Calculated properties

With GGA-PBE, we obtain for the (101) facet of argutite (germanium(IV) oxide) (9.7 Å film) a calculated minimum direct energy gap of 1.766 eV. As measured, bulk GeO2 (rutile, P42/mnm) has a band gap of 4.68 eV.